When BaSrTiS4 (space group P21/m) is calculated with DFT-LDA (remark: doubtful: it includes the strain energy of another functional's geometry), the formation energy is -2.07 eV per atom.
We ran rVV10 on Mg2Bi3As (space group C2) and found that its formation energy is -0.10 eV per atom.
We ran r2SCAN meta-GGA on lanthanum gold cadmium antimonide (LaAuCdSb2) (space group P3m1, no. 156) and found that its formation energy is -0.72 eV per atom.
We ran DFT-LDA on Hf3ZrCN3 (space group Pm-3m) and found that its formation energy is -1.95 eV per atom.
When potassium copper oxide (KCuO) (space group I4/mmm, no. 139) is calculated with MACE-MPA-0 (machine-learned potential), the formation energy is -1.09 eV per atom.
We ran HSE06 hybrid DFT on Cd3Be2S4Se (space group R3m, no. 160) and found that its formation energy is -0.77 eV per atom.
We ran mBEEF on CaAuAlSi2 (space group I-4m2) and found that its formation energy is -0.44 eV per atom.
When BeCd3SeTe3 (space group R3m, no. 160) is calculated with HSE06 hybrid DFT, the formation energy is -0.49 eV per atom.
When Al4NPAs2 (space group Amm2, no. 38) is calculated with HSE06 hybrid DFT, the formation energy is -0.59 eV per atom.
When AgBO2 (space group C2/m, no. 12) is calculated with MACE-MPA-0 (machine-learned potential), the formation energy is -1.62 eV per atom.
We ran DFT (PBEsol) on potassium rubidium magnesium arsenide (K3RbMgAs2) (space group R3m, no. 160) and found that its formation energy is -0.38 eV per atom.
We ran r²SCAN+rVV10 on BaSrGe4As4 (space group P2/m, no. 10) and found that its formation energy is -0.47 eV per atom.
We ran DFT (PBEsol) on the Pt-Ni-Ga compound Pt2NiGa (space group P4/mmm, no. 123) and found that its formation energy is -0.45 eV per atom.
When lithium indium sulfide (LiInS2) (space group R-3m, no. 166) is calculated with DFT (PBEsol), the formation energy is -0.93 eV per atom.
When tantalum titanium carbide (Ta5Ti3C4) (space group Cm, no. 8) is calculated with r²SCAN+SOC, the formation energy is -0.74 eV per atom.
We ran optB88-vdW on TiSnSe2Te2 (space group C2/m, no. 12) and found that its formation energy is -0.55 eV per atom.
We ran PET-MAD-S 1.6 (machine-learned potential) on zinc aluminum telluride (ZnAl2Te4) (space group P-42m, no. 111) and found that its formation energy is -0.59 eV per atom.
When Cd5HgO6 (space group C2/m) is calculated with SevenNet-l3i5 (machine-learned potential), the formation energy is -0.87 eV per atom.
We ran DFT (PBEsol) on SnGe2C2 (space group Imm2, no. 44) and found that its formation energy is 1.07 eV per atom.
When the Ti-Ta-W-Mo compound TiTaW2Mo4 (space group R-3m, no. 166) is calculated with DFT (PBEsol), the formation energy is -0.14 eV per atom.
We ran vdW-DF3-opt1 on titanium molybdenum silicide (Ti3MoSi2) (space group Fmm2, no. 42) and found that its formation energy is -0.64 eV per atom.
We ran r2SCAN meta-GGA on GeSn3 (space group I-42d, no. 122) and found that its formation energy is 0.02 eV per atom.
When NbZn6Sn (space group P4/mmm) is calculated with HSE06 hybrid DFT (remark: doubtful: it includes the strain energy of another functional's geometry), the formation energy is 0.04 eV per atom.
We ran optB88-vdW on the Al-Sc-Zr compound AlSc4Zr (space group P4/mmm, no. 123) and found that its formation energy is -0.16 eV per atom.